Simulation summary

Within DFT-r2SCAN, HfV2Co (Pmma) is found to have a crystal density of 9.65 g/cm^3, an energy above the convex hull of competing phases of 53 meV/atom, an E_coh per atom of 5.26 eV/atom and a total DOS at the Fermi energy of 1.02 per eV per atom.
Within r2SCAN+U+rVV10, molybdenum oxydibromide (#12) is found to have a crystal density of 4.94 g/cm^3 and an energy above the convex hull of competing phases of 46 meV/atom.
Within DFT-r2SCAN, TaCa₂Te₄ (#55) is found to have a crystal density of 5.91 g/cm^3, an energy above the convex hull of competing phases of 189 meV/atom and an E_coh per atom of 4.12 eV/atom.
ScCu₃O₃ (#20) was studied in r2SCAN+rVV10, where its crystal density equals 5.54 g/cm^3, its energy above the convex hull of competing phases equals 76 meV/atom and its E_coh per atom equals 5.26 eV/atom.
Fe₃Ti₅C (#123) was studied in DFT-PBEsol, where its crystal density equals 6.20 g/cm^3, its energy above the convex hull of competing phases equals 45 meV/atom and its total DOS at the Fermi energy equals 0.55 per eV per atom.
Mo₅N₆ (#193) was studied in DFT-r2SCAN, where its crystal density equals 8.16 g/cm^3, its E_coh per atom equals 5.64 eV/atom and its total DOS at the Fermi energy equals 0.051 per eV per atom.
In the lab, V2O3 (R-3c) shows a density of 4.87 g/cm³ (293 K) and a cohesive energy of 6.21 eV per atom (heats of formation). bixbyite-type vanadium sesquioxide was studied in DFT-r2SCAN, where its crystal density equals 4.86 g/cm^3, its energy above the convex hull of competing phases equals 24 meV/atom, its E_coh per atom equals 6.20 eV/atom and its total DOS at the Fermi energy equals 0.56 per eV per atom.
Within DFT-r2SCAN, Ga₂Mg₃O₄ (#12) is found to have a crystal density of 4.53 g/cm^3, an energy above the convex hull of competing phases of 62 meV/atom, an E_coh per atom of 4.78 eV/atom and a total DOS at the Fermi energy of 0.03 per eV per atom.